When Te2Se (R3m) is calculated with GW (G0W0@r2SCAN), the calculated band gap is 0.7 eV.
When CsCl-type NdZn is calculated with r2SCAN, the unscreened plasma energy of the conduction electrons is 4.28 eV, the lowest plasmon frequency is 12.18 eV, the plasmonic quality factor −ε1/ε2 at 633 nm is 0.11, the solar absorptivity of the opaque material is 42 %, the luminous transmittance of a 10 nm thick film is 23 % and the ⟨ε2^inter⟩ (800–2500 nm) is 26.
When Y8P4Se3S (R-3m) is calculated with r2SCAN, the reflectivity at 450 nm is 24 %, the reflectivity at 550 nm is 15 %, the reflectivity at 633 nm is 7 % and the reflectivity at 650 nm is 8 %.
When K3AgMg2Cl9 (C2/m) is calculated with HSE06, the maximum absolute local magnetic moment on Ag (atomic-sphere integration) is 0.43 Bohr magnetons and the maximum absolute local magnetic moment on Cl (atomic-sphere integration) is 0.13 Bohr magnetons.
When Ag3In (I4/mmm) is calculated with r2SCAN, the average net Bader charge per Ag atom is -0.15 e and the average net Bader charge per In atom is 0.44 e.
When La2Co3Ge5 (Ibam) is calculated with r2SCAN, the mean Bader atomic volume of lanthanum is 20.4 Å3, the mean Bader atomic volume of cobalt is 14.3 Å3 and the mean Bader atomic volume of germanium is 18.3 Å3.
When the 121Sb Mössbauer parameters of LaFeSb2 (Pmma) is calculated with r2SCAN, the average isomer shift relative to InSb is 0.34 mm/s.
We ran r2SCAN on Ba2RuCuGa6 (R-3m) and found that its average net Bader charge per Ba atom is 1.20 e, its average net Bader charge per Ru atom is -0.91 e, its average net Bader charge per Cu atom is -0.50 e and its average net Bader charge per Ga atom is -0.17 e.